Computed values

At the DFT-PBEsol level, Ag on Si's site in diamond cubic Si (space group Fd-3m) (charge +1) (remark: rough, as its electronic state depends on the k-points; the force constants are rough; sensitive to a small gap between the defect's levels) shows an Ag–Si stretching force constant for the 4 nearest Si neighbors of 4.6 eV/Å².